First-principles data

Compound & Method & Remark & Result \\
\hline
adsorbed Ir monomer on compressively strained Cu(111) (1.5%, biaxial) & PBEsol & not checked against measurements & minimum activation energy for surface diffusion by hopping 0.097 eV \\
single magnesium atom on the (110) face of molybdenum & PBEsol & the same calculation in r2SCAN+rVV10 missed its lab check on barriers & minimum activation energy for surface diffusion by hopping 0.186 eV \\
single Ir adatom on 1 ML pseudomorphic Ir/Ru(0001) & r2SCAN+rVV10 & not checked against measurements; the added element's arrangement is assumed & minimum activation energy for surface diffusion by hopping 0.358 eV \\
isolated Mo adatom on Ta(110) with 25% Ga in the top layer & PBEsol & not checked against measurements; the added element's arrangement is assumed & minimum activation energy for surface diffusion by hopping 1.396 eV; adatom–substrate atom exchange barrier 1.072 eV \\
single platinum atom on the (111) face of aluminum & PBEsol & the same calculation in r2SCAN+rVV10 missed its lab check on barriers & minimum activation energy for surface diffusion by hopping 0.067 eV; adatom–substrate atom exchange barrier 0.427 eV \\
a single Ru adatom on W(100) & r2SCAN+rVV10 & this method missed its lab check on barriers; the slab's magnetism may be an artefact & minimum activation energy for surface diffusion by hopping 1.472 eV; hopping diffusion barrier E_hop along the next-easiest direction after the easiest 1.643 eV; adatom–substrate atom exchange barrier 1.820 eV \\
single Co adatom on bare Ti-terminated TiN(111) & RPBE & the same calculation in r2SCAN+rVV10 missed its lab check on barriers; functionals disagree on its spin; the slab's magnetism may be an artefact & minimum activation energy for surface diffusion by hopping 0.135 eV \\